Computed values

Crystal  System  Theory  Remark  Nuclear quadrupole interaction constant C_Q(¹¹⁵In) [MHz]
a-In-Zn-O (cation ratio In:Zn = 5:1)  In atom (bonded to 6 O at 2.10 to 2.23 Å), sample 4, generated by quenching, no defect introduced  LAK on r²SCAN geometries  such values missed their lab check, which had only other elements; a learned potential made the glass; the sign means little, as η is near 1  104